Computed values

Compound; Symmetry; System; Functional; Remark; Result
dried amorphous SiO2, with strained, exposed Si and 1.4 free OH per nm²; -; C atom (bonded to H, O and C) of intact adsorbed butanal, coverage 0.69 per nm²; r2SCAN ΔSCF on r2SCAN+rVV10 geometries; "its lab check passed, but had no case like this; one small patch, and a learned potential made the glass; the surface is metastable, as it has a lower form; at best metastable, as a reacted form is lower; less sure, as electrons probably drifted into a level that the hole pulls down"; core-level C 1s binding energy (from the vacuum level of the adsorbate-free surface, calibrated to one measured line) 294.49 eV
clean (10-10) surface of InN; -; reaction Ge (adatom) + In (top layer) → Ge (top layer) + In (adatom) (an adatom's exchange into the top layer), periodic surface cell, 1.61 nm²; RPBE//r2SCAN+rVV10; not checked against measurements; "activation barrier 0.70 eV; reverse barrier 1.82 eV"
gaseous Mo(allyl)(CO)2; -; name: (allyl)dicarbonylmolybdenum; r2SCAN-D4//ωB97X-D3(BJ); "not checked against measurements; a ground state's spin is unsure"; "vertical ionization energy 7.31 eV; adiabatic ionization energy 6.82 eV; vertical electron affinity 1.48 eV; adiabatic electron affinity 1.86 eV"
MnP-type NiSi(010) with one surface Si vacancy per cell; -; surface cell area 114 Å²; r2SCAN + Boltzmann transport; this method missed its lab check on pure metals; "diffuseness 1 - p of electron scattering (share of drift momentum lost, 0 if specular) 0.694; added resistivity times thickness per surface of a thick film (averaged over current directions) 15.05 μΩ cm nm; added resistivity times thickness per surface of a thick film (current along [100]) 12.75 μΩ cm nm; added resistivity times thickness per surface of a thick film (current along [001]) 17.36 μΩ cm nm; diffuse-scattering cross-section per defect 34.3 Å²; rise in resistivity times thickness over the clean surface's, scaled to one defect per nm² 7.44 μΩ cm nm"
W (110), bare; -; "tetraisopropoxohafnium adsorbed on a full inhibitor layer of butanethiol (bound by BuSH → C4H9* + S* + ½ H2; 2.7 per nm²), simulation cell cross-section 1.48 nm²"; transition-state theory on optB88-vdW//r2SCAN+rVV10; "not checked against measurements; its electronic state is in doubt; with estimated vibrations"; "Arrhenius activation energy of molecular desorption (250 °C) 1.22 eV; log10 of the rate constant of molecular desorption in s⁻¹ (150 °C) 5.3; log10 of the rate constant of molecular desorption in s⁻¹ (250 °C) 8.1; log10 of the rate constant of molecular desorption in s⁻¹ (350 °C) 10.0"
gas-phase dissociative electron attachment e⁻ + OMCTS → C8H23O4Si4⁻ (SMILES [CH2][Si]1(C)O[Si](C)(C)O[Si](C)(C)O[Si](C)(C)O1) + H; -; parent molecule: octamethylcyclotetrasiloxane; ωB97M-V//ωB97X-D3(BJ); not checked against measurements; thermochemical threshold energy at 0 K 2.90 eV
HfZrO4; Pc; Si on Hf's site, polar orthorhombic phase, Hf and Zr in alternate (001) planes, charge -1, spin 1/2, about C1 symmetry, nucleus: Hf with 7 O at 2.11 to 2.26 Å, 3.28 Å from the atom with the most spin; HSE06 hybrid DFT; the isotropic part lacks core polarization; "principal ¹⁷⁷Hf hyperfine value (smallest in size) 9.68 MHz; principal ¹⁷⁷Hf hyperfine value (middle in size) 10.0 MHz; principal ¹⁷⁷Hf hyperfine value (largest in size) 12.3 MHz"
otherwise hydrogen-terminated silicon (001)-(2×1) with one antimony atom just below the adsorption site; -; reaction SiHCl3(g) → SiHCl2* + Cl* (dissociative adsorption) at the two atoms of one dimer (bare Si and bare Si), periodic surface cell, 2.36 nm²; transition-state theory on HSE06-D3(BJ)//r2SCAN+rVV10; "r2SCAN+rVV10 missed its lab check on barriers; a lower path may exist"; "log10 of the rate of crossing the barrier in s⁻¹ (from the gas at 1 Torr, per free site, 400 °C) 2.8; log10 of the rate of crossing the barrier in s⁻¹ (from the gas at 1 Torr, per free site, 600 °C) 2.6; log10 of the rate of crossing the barrier in s⁻¹ (from the gas at 1 Torr, per free site, 800 °C) 2.5; log10 of the rate of crossing the barrier in s⁻¹ (from the gas at 1 Torr, per free site, 1000 °C) 2.4; log10 of the rate constant of crossing the barrier in s⁻¹ (from the adsorbed state, 400 °C) 9.9; log10 of the rate constant of crossing the barrier in s⁻¹ (from the adsorbed state, 600 °C) 10.4"